Simulation summary

[r2SCAN meta-GGA] hexagonal Ba5Al5Si (P-6m2, No. 187): reflectance at 450 nm = 49 %, reflectance at 550 nm = 49 %, reflectance at 633 nm = 51 %, reflectance at 650 nm = 51 %
[r2SCAN meta-GGA] orthorhombic PtZnSi (Pnma, No. 62): reflectance at 450 nm = 48 %, reflectance at 550 nm = 49 %, reflectance at 633 nm = 56 %, reflectance at 650 nm = 58 %
[r2SCAN+rVV10] La3ZrSb5 (P63/mcm): reflectance at 450 nm = 48 %, reflectance at 550 nm = 49 %, reflectance at 633 nm = 50 %, reflectance at 650 nm = 51 %
[r2SCAN meta-GGA] tetragonal Hf4CuAg (P4/mmm, No. 123): reflectance at 450 nm = 54 %, reflectance at 550 nm = 51 %, reflectance at 633 nm = 51 %, reflectance at 650 nm = 51 %